{"compound": "amorphous In-Zn oxide (In:Zn = 1:5)", "system": "Zn atom (bonded to 4 O at 1.92 to 2.03 Å), defect-free, quenched sample 4", "method": "DFT (r2SCAN)", "remark": "such values missed their lab check; a learned potential made the glass", "⁶⁷Zn NMR quadrupolar coupling parameter C_Q [MHz]": 13.4, "asymmetry parameter η of the electric field gradient tensor": 0.26}
{"compound": "the reaction TiCpCl3(g) + 7 SiH2I2(g) → TiSi2(s) + 7/2 SiI4(g) + 3/2 SiCl2(g) + 5/2 C2H2(g) + 7 H2(g)", "method": "CCSD(T) with measured sublimation enthalpies and rev-vdW-DF2's formation energy of the solid", "ΔH(298 K) of reaction [eV]": 6.96}
{"compound": "gaseous Nb(iPr)Cl4", "system": "name: tetrachloro(isopropyl)niobium", "method": "ωB97X-D3(BJ)", "charge on the Nb atom from Hirshfeld population analysis (HPA) [e]": 0.74, "Hirshfeld charge on the isopropyl group [e]": -0.04, "minimum Hirshfeld atomic charge q(Cl) [e]": -0.20, "Hirshfeld charge of the most positive chlorine atom [e]": -0.15}
{"compound": "the reaction HCOOH* → COOH* + H* on Ir(211) precovered with 1.6 (MeCp) per nm²", "system": "1.82 nm² cell", "method": "harmonic transition-state theory on r2SCAN+rVV10//rev-vdW-DF2", "remark": "the same calculation in rev-vdW-DF2 missed its lab check on clean surfaces' barriers", "log10 of the forward rate constant in s⁻¹ at 200 °C": 12.0, "log10 of the forward rate constant in s⁻¹ at 300 °C": 12.1, "log10 of the forward rate constant in s⁻¹ at 400 °C": 12.2, "log10 of the backward rate constant in site⁻¹ s⁻¹ at 300 °C and unit coverages": 1.2}
{"compound": "zero-bias (short-circuit) capacitor with Rh(110) contacts on both faces of a P42/nmc HfO₂(100) layer", "system": "8 cation planes, clamped to the polar-phase lattice, pseudocubic indexing, fourfold axis in-plane along the polar phase's long axis, fcc rhodium electrodes lattice-matched to the film, ideally abrupt, monodomain", "method": "r2SCAN+rVV10", "remark": "not checked against measurements", "zero-field out-of-plane polarisation of the structure at the film centre, referenced to the cubic fluorite phase [μC/cm2]": 7.2, "mid-film electric displacement [μC/cm2]": 6.8, "mid-film strain along the film normal, referenced to bulk with identical in-plane lattice constants [%]": 0.5}
{"compound": "nitrogen substituting for oxygen near the interface of amorphous HfO₂ on amorphous InGa₃Zn₂O₈", "system": "mixed Ga/Hf coordination (2 Ga, 1 Hf), 1.5 Å inside a-InGa₃Zn₂O₈ from interface 1", "method": "DFT (r2SCAN)", "remark": "one site in one model; the glass itself may hold the carrier; includes a wider rearrangement of the stack; not converged with the cell's size; its depth differs with its charge; the same calculation in HSE06 missed its lab check", "(+5/+4) charge transition level above the a-InGa₃Zn₂O₈ VBM [eV]": 1.37}
{"compound": "a shorted capacitor of polar (Pca21) Hf0.5Zr0.5O2 (001) between W-ended WN(0001) electrodes", "system": "8 cation planes thick, ordered alloy, NiAs-type WN strained to fit the film, abrupt single-domain model, polarization counted from cubic fluorite", "method": "r2SCAN+rVV10", "remark": "not checked against measurements; the electrode is strained by up to 7.2%; sensitive to spin", "mid-film electric displacement [μC/cm2]": 55.6}
{"compound": "a-LaAlO₃", "system": "reaction La-O + HCl → La-Cl + H-O of one molecule with one La-O bond, for one 2.43 Å bond chosen as representative, with 8 O around the La under attack and 4 La around the leaving O, at 103°, 105° and 110° to the bond", "method": "PBE0-D3(BJ) on r2SCAN+rVV10 geometries", "remark": "a learned potential made the glass", "calculated band gap at Γ of the host cell before the molecule is added [eV]": 5.87}
{"compound": "gallium zinc oxide (amorphous, 5 Ga per 1 Zn)", "system": "H atom (of a hydroxyl; nearest O at 0.971 and 2.24 Å; its O has Ga at 2.06 Å (which has 6 O), Zn at 2.07 Å (4 O), Ga at 2.25 Å (5 O)) at interstitial H (charge +1; as a hydroxyl; nearest metals Ga at 2.3 Å, Zn at 2.3 Å, Ga at 2.6 Å, Ga at 2.7 Å and Ga at 2.8 Å)", "method": "HSE06 on r2SCAN geometries", "remark": "such values missed their lab check, which had only other elements; a learned potential made the glass; includes a lasting rearrangement of the glass", "nuclear quadrupole coupling constant C_Q of ²H [MHz]": 0.287, "asymmetry parameter η of the electric field gradient tensor": 0.03}
{"compound": "otherwise clean GaN(101̄0) surface", "system": "reaction GaCl3(g) + NH2* → NH(GaCl2)* + HCl(g) (exchange with a surface group; the two bonds swap partners) at a surface Ga atom, H on an adjacent N, 1.32 nm² surface cell", "method": "RPBE//r2SCAN+rVV10", "remark": "not checked against measurements; the saddle covers only part of the step", "surface reaction barrier from the adsorbed reactant, E_act [eV]": 1.87, "relative energy of the transition state (zero = separated reactants) [eV]": 0.24}
{"compound": "moly disulfide", "system": "PKA on the Mo sublattice, 2H polytype, bonded to 6 S, 150-atom supercell at 0 K, r2SCAN+rVV10 lattice, recoil along [-1 0.73 0.27 -0.02], 55° off a bond direction, passing 0.8 Å from the Mo atom 3.1 Å ahead, single trajectory at 42.8 eV recoil", "method": "r2SCAN molecular dynamics", "PKA displacement magnitude Δr(t = 69.3 fs) [Å]": 3.08, "PKA displacement magnitude Δr(t = 102.54 fs) [Å]": 3.37, "PKA displacement magnitude Δr(t = 150.75 fs) [Å]": 2.93, "PKA displacement magnitude Δr(t = 226.68 fs) [Å]": 2.51, "PKA displacement magnitude Δr(t = 341.88 fs) [Å]": 3.27, "PKA displacement magnitude Δr(t = 509.46 fs) [Å]": 4.00}
{"compound": "bare r-SnO₂(110) (rutile phase)", "system": "surface O atom (bonded to H and 2 Sn; level with the adsorbate-free surface's top heavy atom) beside reacted acetic acid (split into C2H3O2 (on Sn) and H (on O)), coverage = 0.78/nm2", "method": "r2SCAN on r2SCAN+rVV10 geometries", "remark": "other products may be lower", "ground-state partial charge on O from Bader analysis [e]": -1.28, "final-state Bader charge of O, including the core-hole charge [e]": -0.97}
{"compound": "(2×1) dimer reconstruction of silicon (100) bearing one chemisorbed hydrogen atom on each dimer atom", "system": "reaction Si-H* + SiH(NMe2)3 → Si-NMe2* + SiH2(NMe2)2 (ligand's swap with surface hydrogen), slab area 1.18 nm² per cell", "method": "HSE06-D3(BJ)//r2SCAN+rVV10 with a ωB97M-V cluster correction", "remark": "not checked against measurements", "reactant adsorption energy (negative if bound) [eV]": -0.65, "E_rxn (non-interacting reactants to non-interacting products) [eV]": 0.12, "ΔE (separated reactants → adsorbed products, before desorption) [eV]": -0.30, "gaseous product desorption energy [eV]": 0.43}
{"compound": "ordered Mg₀.₅Zn₀.₅O", "space_group": "Pmc2₁, no. 26", "system": "palladium atom occupying a magnesium lattice site (PdMg), ordered alloy", "method": "r2SCAN with HSE06 band edges", "ZPL (e⁻ capture at q = +1) [eV]": 2.01, "relaxation energy for electron capture in charge state +1 [eV]": 0.78, "⟨ħω⟩ (e⁻ capture, initial q = +1) [meV]": 63, "lower bound on the HR factor for electron capture at charge +1": 12.3, "classical electron capture barrier ΔE_b (initial charge +1) [eV]": 0.49, "luminescence band width at 300 K for capture of an electron by the defect with charge +1 [eV]": 0.57}
{"compound": "wurtzite-structure ZnO with 41.7% of its cation sites occupied by Ca", "system": "fully relaxed, one Zn₂₈Ca₂₀O₄₈ SQS, uniform switching through the layered hexagonal (P6_3/mmc) structure", "method": "DFT (r2SCAN)", "remark": "not checked against measurements", "transition-state energy for polarization switching, relative to the initial polar state [meV per formula unit]": 33.3, "reaction energy of polarization switching, E_final − E_initial, without dopant rearrangement [meV per formula unit]": -6.6, "c-axis spontaneous polarization, half the polarization change on switching [μC/cm2]": 55.9}
{"compound": "aqueous cleavage of the Ge-Si bond of GeH2-Si on an edge of a ten-atom cage cut from silicon and capped with H, as on a (100) face, with Si elsewhere (a cluster model of SiGe) by F⁻", "system": "3 added explicit waters, c(etchant) = 1 mol/L, direct no-adduct path instead of the lowest path located", "method": "ωB97M-V/C-PCM//B3LYP-D4", "remark": "this method missed its lab check; rough, as a constrained structure stands in for a saddle; ωB97M-V's barriers for Ge and SiGe are far above those from measured etch rates", "Gibbs energy of activation at 25 °C taken as the largest increase from the reactants or any preceding minimum [kJ/mol]": 157.0}